{"compound": "amorphous 5:1:3 indium-gallium-zinc oxide", "system": "hydroxyl's H at interstitial H (charge -1; with two electrons trapped on metals)", "method": "r2SCAN", "remark": "such values missed their lab check, which had only other elements; a learned potential made the glass; most sites may ionize in a larger cell; some sites aren't minima in HSE06; most sites include a lasting rearrangement of the glass; most sites are probably less stable than at charge +1", "²H nuclear quadrupole coupling constant C_Q (mean absolute value, 26 sites) [MHz]": 0.210, "magnitude of the ²H NQCC C_Q, lowest of 26 sites [MHz]": 0.058, "largest absolute ²H quadrupole coupling constant C_Q among 26 sites [MHz]": 0.299, "standard deviation (1σ) of the magnitude of the ²H quadrupolar coupling constant C_Q over 26 sites [MHz]": 0.061, "²H C_Q magnitude (mean of the 10 sites on O bonded to 2 In and 1 Zn) [MHz]": 0.212, "mean abs(C_Q) of ²H over 4 sites where the attached O is coordinated by 3 In [MHz]": 0.227}